{"formula": "NbTaAsP", "sg": "Pc", "xc": "DFT (PBEsol)", "volume per atom [Å^3/atom]": 16.3}
{"formula": "InGaTe2", "sg": "R-3m", "case": "Ge substituting for Ga, 1 in 7", "xc": "DFT (PBE)", "ΔE_sub [eV]": 0.37}
{"formula": "MoTaSSe3", "sg": "P3m1", "case": "point defect Br_S, 1/4 substitution", "xc": "DFT (PBE)", "remark": "doubtful: it includes the strain energy of another functional's geometry", "ΔE_sub [eV]": 0.86}
{"formula": "InBi2SbTe6", "sg": "Cm", "xc": "PBE+D3(BJ)", "cell length a [Å]": 20.11, "b-axis lattice constant [Å]": 4.336, "unit-cell parameter c [Å]": 7.474, "mass density [g/cm³]": 7.294, "average nearest-neighbor distance [Å]": 3.015, "lattice parameter β (conventional cell) [degrees]": 97.21}